| Crystal | Space group | Case | Method | Remark | Result |
|---|---|---|---|---|---|
| (10-10) face of beta-Si3N4 carrying 4.5 NH2 sites and 4.5 NH sites per nm² | - | band of the antisymmetric N-H stretch of hydrogen-bonded NH2 bonded to Si (2 modes per cell) at the reacting site before the step N-H* + SiMe3(NMe2) → N-SiMe3* + HNMe2, supercell cross-section 1.3 nm² | rev-vdW-DF2 | - | bond length averaged over the stretching bonds 1.025 Å |
| the first transition state in the aqueous oxidation of the Si-Si bond of SiH2(OH)-SiH3 (a cluster model of silicon) by H2O2 with HF | - | 3 further explicit waters, etchant at 1 mol/L, its parts already together, multistep oxidation; at this point: Si-O forms and 5 H transfers | ωB97M-V/SMD//B3LYP-D4 | - | Wiberg bond index of the Si–Si bond to the leaving group 0.97; IAO-derived charge of the silicon center 0.83 e; IAO charge on the leaving Si 0.34 e; Wiberg index of the developing Si···O bond 0.19 |
| hafnium(IV) silicate | I4_1/amd, tetragonal | nearest-neighbor Al_Si–F_O pair, charge +1, spin 1/2, about C1 symmetry, nucleus: O with 1 Si at 1.63 Å and 2 Hf at 2.11 to 2.31 Å, 2.76 Å from the atom with the most spin | DFT-HSE06 | - | atomic p spin population ρ_p (PAW sphere) 0.031 electrons |
| baddeleyite-type hafnium(IV) oxide | - | nearest-neighbor Ti_Hf–O_i pair, q = -1, S = 1/2, approximately C1 symmetry | DD-PBE0 on HSE06 geometries | this charge is never the stable one | sum of Hf atomic spin populations -0.04 electrons; sum of O atomic spin populations 1.04 electrons; sum of Ti atomic spin populations 0.00 electrons |
| (Mg + Sb)-doped rutile TiO2 (12-f.u. cell, Ti sites substituted with 4 Mg and 8 Sb) | - | lowest-energy configuration found, zero stress, space group P42/mnm, axes of the ideal rutile cell with a ≤ b | DFT-PBEsol | the same calculation in r2SCAN+rVV10 missed its lab check; undoped rutile TiO2 comes out much too soft | a-axis soft-mode frequency 251 cm⁻¹; b-axis soft-mode frequency 251 cm⁻¹; frequency of the c-polarised soft phonon 473 cm⁻¹; a-axis soft-mode contribution normalized to the a-axis ionic dielectric constant 0.23; soft-mode share of the b-axis lattice permittivity 0.23; fractional soft-mode contribution to ε_ion along c 0.94 |
| bare (110) surface of NiAl | - | ordered monolayer of the phosphonic acid C8H19O3P (R-PO(OH)2 → RPO3H* + ½ H2, R = octyl), 1-molecule cell, 4.33 molecules/nm² | BEEF-vdW on rev-vdW-DF2 geometries | this kind of calculation missed its lab check; such changes were mostly too negative | work-function modification Δϕ due to the coating -1.86 eV |
| amorphous In-Ga-Zn oxide (In:Ga:Zn = 1:4:1) | - | O atom (bonded to 1 In and 2 Ga; 3.25 Å from the defect) at an O vacancy (charge +2; the missing O was bonded to 2 In and 1 Ga; nearest metals In at 2.3 Å, Ga at 2.7 Å, In at 2.8 Å, Ga at 3.1 Å and Ga at 3.3 Å) | DFT-r2SCAN | not checked against measurements; a learned potential made the glass; without the cell's charged background, about 0.2 eV higher per unit of positive charge; with the core hole its sign may differ | initial-state O 1s core-level shift (CLS) from the mean O binding energy in the defect-free film 0.12 eV; O 1s binding energy shift without final-state effects, relative to the same atom in the absence of the defect 0.03 eV |
| 3C-carborundum | - | Si_i, 3C polytype, charge +2, spin 1, about C3v symmetry, nucleus: C with 4 Si at 1.88 to 1.89 Å, 5.67 Å from the atom with the most spin, mean of 9 alike | PBEsol on HSE06 geometries | the ground state is unsure; the cell is far too small for this state | ¹³C Fermi contact term a 7.76 MHz; dipolar ¹³C hyperfine coupling constant T (A∥ = a_iso + 2T) 0.02 MHz; Voronoi spin population of the atom 0.005 electrons |
| C_O with an additional H near the a-SiO2/a-InGaZnO4 interface, model 2 | - | 3.7 Å into the a-InGaZnO4 from interface 1 | DFT-HSE06 | one site in one model; one charge is only metastable; the glass itself may hold the carrier; includes a wider rearrangement of the stack; this method missed its lab check | Fermi level above the amorphous InGaZnO4 VBM at which charge states +1 and 0 have equal formation energy 2.77 eV |
| bare p(2x2) Ge(100) slab with buckled Ge–Ge dimers | - | band of the Mo-O stretch of O bonded to Mo (one mode per cell) at the reacting site after the step MoO2Cl* → MoO2* + Cl* (earlier: MoO2Cl2 dissociates at its bond to Cl), supercell cross-section 1.3 nm² | DFT-PBEsol | not checked against measurements; the product may have lower forms | infrared intensity per cell for polarization perpendicular to the surface 4.1 km/mol |
| low-density amorphous InGaZnO4 (mass density 5.24 g/cm³) containing an Cl_i defect | - | at a site where it rests at charge -1 as a chloride ion, with Cl bonded to In at 2.60 Å, Fermi level at the conduction band minimum, against ½Cl2 | DFT-HSE06 | a learned potential made the glass; not checked against measurements; one site in one model | defect formation energy, q = -1 -1.18 eV |
| gaseous Ni(CO)2(N2) | - | name: dicarbonyl(dinitrogen)nickel | binary-encounter-Bethe (BEB) theory on G0W0 levels//ωB97X-D3(BJ) | not checked against measurements | total EI cross section (50 eV) 11.4 Å²; total EI cross section (70 eV) 12.9 Å²; total EI cross section (100 eV) 13.4 Å²; total EI cross section (200 eV) 12.1 Å²; total EI cross section (500 eV) 8.05 Å²; total EI cross section (1000 eV) 5.17 Å² |
| fluorinated (010)-oriented beta-phase Ga2O3, fluorine areal density 11.6×10¹⁴ cm⁻² | - | ligand transfer F* + SiH2Cl2 → Cl* + SiH2FCl, which hands Cl to a top Ga atom (originally bonded to 3 F and 2 O), 1.37 nm^2 surface supercell | ωB97M-V//r²SCAN+rVV10 | not checked against measurements; the surface is metastable, as it has a lower form | pre-reaction adsorption energy, negative for a bound state -0.82 eV; ΔE_rxn (separated reactants → adsorbed products, before desorption) -0.96 eV |
| Si(100)-(2×1), with one OH and one H on each dimer, and every OH on the same side of the row | - | C atom (in C10H10Ni; bonded to H and 2 C, and to Si of the surface; one of 2 alike) of reacted NiCp2 (inserted into a surface Si-Si bond), coverage 0.85 per nm² | r²SCAN+rVV10 | the surface is metastable, as it has a lower form; other products may be lower | C–H bond length 1.10 Å; shortest C–C bond length 1.52 Å; C-C bond length (max) 1.56 Å; distance from adsorbate C to the bonded surface Si atom 1.91 Å; z coordinate relative to the highest non-hydrogen atom of the slab without adsorbate 0.1 Å |
| Pd(111) slab, initially bare, with O surface coverage of 11.4 atoms per square nanometre | - | 0.79 nm^2 surface supercell | r²SCAN+rVV10 | a rebuilt layer, which a real surface needn't reach; from a provisional projection; its electronic state is in doubt; r2SCAN+rVV10's magnetism here may be an artefact | mean ICOHP per O-Pd bond, added O with 3 Pd neighbors -3.16 eV; ⟨ICOBI⟩(O–Pd), added O, CN_Pd = 3 0.44 |
| supported Mn_3 cluster on θ-TaN(0001) terminated by a complete NH layer at the next N positions | - | prior to any reaction with the substrate | r²SCAN+rVV10 | this method missed its lab check; rests on an intact structure that is metastable against reacting with the surface; the slab's magnetism may be an artefact; an idealized termination | E_upright/heaped − E_flat 0.52 eV |
| H2(a) → 2 H(a) over Ir(211) predosed with F to 14.6 atoms/nm² | - | cell cross-section 1.09 nm^2 | harmonic transition-state theory on rev-vdW-DF2 | this method missed its lab check on clean surfaces' barriers; the layer has a lower arrangement that the search missed; the layer rearranges into a higher form than its reference, and a lower one may exist; getting through the layer probably has a higher barrier | log10 k_fwd (s⁻¹) at 200 °C 8.0; log10 k_fwd (s⁻¹) at 300 °C 8.3; log10 k_fwd (s⁻¹) at 400 °C 8.5; log10(reaction probability per collision from the gas) at 300 °C, site blocking by the layer ignored -3.1 |
| surface reaction Mo(C6H6)(CO)3* → Mo(cyclo[CCHCHCHCHCH])(CO)3* + H* on Mo(110) with a preadsorbed CO coverage of 9.1 per nm² | - | cell cross-section 1.75 nm^2 | rev-vdW-DF2 | this method missed its lab check on clean surfaces' barriers; the barrier may be too high, as the path starts above the reactants' lowest state; any barrier to entering the layer is left out | transition-state energy relative to the gas-phase reactant -1.93 eV |
| sapphire (aluminum(III) oxide) | - | Re_Al, total magnetization (μB): 1 for q = -3, 0 for q = -4 | DD-r²SCAN + one-dimensional multiphonon theory with HSE06 coupling | one charge is never the lowest (negative U); an unsure charge correction; the repulsion is overstated; such values missed their lab check badly, and real capture can be far faster | direct multiphonon electron capture cross-section at room temperature, charge state -3 5e-21 cm² |
| glassy In2O3 | - | In atom (bonded to 5 O; to 6 O without the defect; 2.83 Å from the defect) at interstitial H (charge -1; as H on metal; nearest metals In at 2.0 Å, In at 2.1 Å, In at 2.4 Å, In at 2.8 Å and In at 3.3 Å) | HSE06 on r²SCAN geometries | such values missed their lab check, which had only other elements; a learned potential made the glass; usually not the lowest form at this charge | C_Q(¹¹⁵In) 238 MHz |
| non-crystalline In-Zn oxide of metal composition In:Zn = 5:1 | - | In atom (neighbours O at 2.02, 2.12, 2.15, 2.17 and 2.20 Å; nearest metal In at 3.17 Å; 2.36 Å from the defect) at an O vacancy (charge +2; the missing O was bonded to 4 In; nearest metals In at 2.2 Å, In at 2.2 Å, In at 2.4 Å, In at 2.4 Å and In at 3.0 Å) | LAK on r²SCAN geometries | such values missed their lab check, which had only other elements; a learned potential made the glass; the sign means little, as η is near 1 | C_Q(¹¹⁵In) 207 MHz; asymmetry parameter of the nuclear quadrupole interaction 0.92 |
| Nb4N3 | I4/mmm, tetragonal | Mg diffusion by exchange with a vacancy, substituting for Nb, as a complex with a vacant Nb site | RPBE on r²SCAN geometries | not checked against measurements; activation energies built on it missed their lab check | barrier to migration parallel to the (001) plane 3.37 eV; upper limit on the migration energy for diffusion in all three dimensions 4.22 eV; highest saddle-point energy for solute jumps, relative to the most stable solute–vacancy pair 2.28 eV |
| the reaction SiCl2CH3* → CH3* + SiCl2* on Sc/Si-terminated ScSi(010) (axes c < a < b) | - | - | harmonic transition-state theory on optB88-vdW//rev-vdW-DF2 | the same calculation in rev-vdW-DF2 missed its lab check on barriers; only an estimate, as no saddle converged | log10 k_fwd (s⁻¹) at 200 °C 8.4; log10 k_fwd (s⁻¹) at 300 °C 9.4; log10 k_fwd (s⁻¹) at 400 °C 10.1; log10 k_b (s⁻¹ per site, unit coverages) at 300 °C 9.9 |
| gas-phase reaction Ga(SiH3)Cl2 → Ga(SiH3)Cl + Cl | - | - | a collision-limit estimate on ωB97M-V//PBE0-D3(BJ) | not checked against measurements | maximum possible log10 k∞ at 200 °C, k∞ in s⁻¹ -28.6; maximum possible log10 k∞ at 300 °C, k∞ in s⁻¹ -20.6; maximum possible log10 k∞ at 400 °C, k∞ in s⁻¹ -15.0 |
| bare wurtzite ZnO(10-10) | - | ordered monolayer of the carboxylic acid C13H23F3O2 (R-COOH → RCOO* + H*, R = 12,12,12-trifluorododecyl, H* on a surface anion), 2.98 molecules per nm², 1 per cell | r²SCAN+rVV10 on rev-vdW-DF2 geometries | this kind of calculation missed its lab check; such changes were mostly too negative | work function shift ΔΦ on coating (vacuum-level step, excluding band bending) -0.11 eV |
| wurtzite aluminium nitride | P6_3mc, hexagonal | S_N, charge 0, spin 1/2, about Cs symmetry, nucleus: N with 4 Al at 1.85 to 1.90 Å, 3.29 Å from the atom with the most spin | DFT-HSE06 | - | atomic p spin population ρ_p (PAW sphere) 0.025 electrons |
| HfO2 + 12.5 at.% La (cation basis), orthorhombic Pbca, antipolar, with 3.12% of O sites empty to balance the dopant charge | - | Hf28La4O62 SQS supercell, one configuration, matched to the polar phase's (001) plane at 0% biaxial strain, own lowest-energy orientation | HSE06 on r²SCAN+rVV10 geometries | not checked against measurements | energy above the polar Pca2_1 film 2.7 meV per formula unit |
| F interstitial in amorphous In-Ga-O (In:Ga = 1:2) | - | - | DD-PBE0 | a learned potential made the glass; not checked against measurements; a lower hop is often missed; one hop doesn't show how mobile it is | site-to-site standard deviation of the lowest single-hop migration barrier of F in charge state -1 0.40 eV |
| hexagonal gallium mononitride | - | nearest-neighbor S_N–Sn_Ga pair, overall spin moment 0 μB when the defect charge is +2, 1 μB when it is +1, metastable arrangement when it is +2 | DFT-HSE06 | the pair isn't bound at some charges | generalized coordinate change ΔQ, charge states +2/+1 3.25 amu^½ Å; maximum atomic displacement between charge states +2 and +1 0.25 Å |
| SiO2(101) (α-cristobalite, 4.9 single silanols/nm²) | - | reaction O-H* + Al(iBu)3 → O-Al(iBu)2* + isobutane (first ligand exchange), slab area 1.63 nm² per cell | r²SCAN+rVV10 | - | highest occupied level of the slab relative to the vacuum level before the reaction -8.31 eV; energy of the slab's lowest unoccupied state relative to the vacuum level before reaction -1.60 eV; outward dipole moment of the cell at the transition state relative to the unreacted surface 0.28 e Å |
| rutile-structured GeO2 (110) surface without adsorbates | - | etch step *OH + *OH → *O + H2O(g) (H2O forming from OH and a neighbouring OH; once the site has reacted with 2 HF), supercell cross-section 1.07 nm² | r²SCAN+rVV10 | not checked against measurements; a better way to the gas may need less; sensitive to the slab's thickness | desorption energy E_des of the volatile product 2.05 eV |
| zinc-blende cadmium(II) telluride | F-43m, cubic | H_i, net charge -1 e | DFT-r2SCAN | such values missed their lab check, which had only other elements | average initial-state Cd 3d core-level shift (CLS, binding-energy scale) from pristine bulk for 2 atoms in the shell 5.4 Å from the defect center, lower in value of the shell's 2 environments -0.28 eV; Cd 3d BE shift vs. defect-free bulk in the initial-state approximation (single atom 5.4 Å from the defect centre, higher-valued of 2 environments at this distance) -0.21 eV |